crystal & space group & system & functional & volume per atom [Å^3/atom] \\
\hline
BaCa$_{2}$Al & P4/mmm & - & DFT-LDA & 33 \\
ordered CdSe$_{0.6}$Te$_{0.4}$ & R3m & -1.5% [0001] uniaxial strain & HSE06 hybrid DFT & 31 \\
NiAuIn & Imma & +1% [010] uniaxial strain & DFT (PBEsol) & 18 \\
MgIr$_{2}$Ga & P4/mmm & (100) in-plane biaxial strain of +1.5% & r2SCAN meta-GGA & 14 \\
AlInAsBi & Pmm2 & - & DFT (PBEsol) & 30 \\
ScSbF$_{6}$ & C2/m & - & r2SCAN meta-GGA & 18 \\
ScAl$_{2}$N$_{3}$ & Imm2 & - & PET-OMat-S+D3(BJ) (machine-learned potential) & 12 \\
Zr3S4Se2 & P3m1 & - & HSE06+D3(BJ) & 22 \\
Ti3TaMoAl & I4/mmm & - & PET-MAD-S 1.6 (machine-learned potential) & 17 \\
Al$_{3}$N$_{2}$As & P6$_{3}$mc & - & r2SCAN meta-GGA & 14 \\
NbNi$_{6}$Cd & P4/mmm & - & N12 & 12 \\
Y3GeC & Pm-3m & - & HSE06 hybrid DFT & 22 \\
Zr$_{3}$CuAu$_{5}$Al$_{3}$ & Imm2 & - & PET-OMat-S (machine-learned potential) & 18 \\
ordered In$_{0.75}$Ga$_{0.25}$N & P$\bar{4}$3m & - & GFN1-xTB (tight binding) & 16 \\
LuAl$_{2}$Si$_{2}$ & P$\bar{3}$m1 & (0001) in-plane biaxial strain of +1.6% & PBEsol+D3 & 19 \\
YGaH$_{6}$ & R$\bar{3}$m & (0001) in-plane biaxial strain of -1% & PET-OMAD-S (machine-learned potential) & 8 \\